Calculated properties

r2SCAN+U run on PbCuOsO5 (C2/c) finished: largest spin moment within a sphere = 0.27 μB, best other order less best altermagnet = -12 meV per magnetic atom
DFT-r2SCAN run on Li3BaTcN3 (R-3) finished: hole mass (in the ab plane) = 1.2 m_e, hole mass (along c) = 5.6 m_e
DFT-r2SCAN run on Ni2RhPdSi2 (P4mm) finished: mean Bader charge (Ni) = -0.28 e, mean Bader charge (Rh) = -0.46 e, mean Bader charge (Pd) = -0.39 e, mean Bader charge (Si) = 0.71 e
DFT-r2SCAN run on Ti2NiPdCu2Al2 (P-4m2) finished: field gradient Vzz (Ti) = -0.26 ×10²¹ V/m², field gradient's asymmetry (Ti) = 0.52, quadrupole coupling size (Ti) = 1.58 MHz, highest NQR line (Ti) = 0.330 MHz, field gradient Vzz (Ni) = 0.24 ×10²¹ V/m², field gradient's asymmetry (Ni) = 0.00
r2SCAN+rVV10 run on C30H30ClNO6S (P1) finished: mean electron mass = 15.00 electron masses
DFT-r2SCAN run on Mo6Fe6C (Fd-3m) finished: plasma frequency = 2.38 eV, rms Fermi velocity = 1.93 ×10⁵ m/s, resistivity times mean free path = 18.7 ×10⁻¹⁶ Ω m², spin polarisation of current = 17 %
DFT-HSE06 run on TlRuOCl4 (C2/m) finished: sizes of the largest moments within atomic spheres (Ru) = 0.91 μB
DFT-r2SCAN run on Hf3Cu (P4/mmm) finished: reflectance (450 nm) = 49 %, reflectance (550 nm) = 60 %, reflectance (633 nm) = 59 %, reflectance (650 nm) = 59 %
DFT-r2SCAN run on SrPt6B4 (P-3m1) finished: interband ε2 (0.5 eV) = 24, interband ε2 (0.75 eV) = 12, interband ε2 (1 eV) = 11, interband ε2 (1.25 eV) = 13, interband ε2 (1.5 eV) = 15, interband ε2 (2 eV) = 17
DFT-r2SCAN run on CoRhGa2 (Fm-3m) finished: interband ε2 (3 eV) = 10, interband ε2 (5 eV) = 7.1
r2SCAN+rVV10 run on C14H13N5OZn (P-1) finished: mean electron mass = 2.80 electron masses
r2SCAN+rVV10 run on ZnInAlSe4 (I-4) finished: gap slope with pressure = 30.7 meV/GPa, computed gap slope with log volume = -1.33 eV, computed least direct gap slope with log volume = -1.33 eV, hydrostatic bulk modulus = 43.4 GPa